Calculated properties

DFT (r2SCAN) run on SnVO4 (space group C2/m) finished: ΔEf = -1.74 eV atom⁻¹
DFT (r2SCAN) run on Ti4AlBN2 (space group P6_3/mmc) finished: ΔEf = -1.26 eV atom⁻¹
DFT (r2SCAN) run on Sr2GeS4 (space group P2_1/m) finished: ΔEf = -1.64 eV atom⁻¹
DFT (PBEsol) run on Sr2SnBi2 (space group Immm) finished: ΔEf = -0.69 eV atom⁻¹